DFT results

formula  case  functional  mean length of the stretching bonds [Å]
α-cristobalite SiO2(101) with 4.9 single silanols per nm²  band of the O-H stretch of OH bonded to Si (one mode per cell) at the reacting site before the step O-SiMe3* + BCl3 → O-BCl2* + SiMe3Cl (earlier: SiMe3(NMe2) binds at O-H and loses NMe2 as HNMe2), 1.6 nm² cell  PBEsol  0.975